Sn6SiO8 in F-43m | DFT-r2SCAN | theoretical Kane energy of the transition across the least direct gap 0.01 eV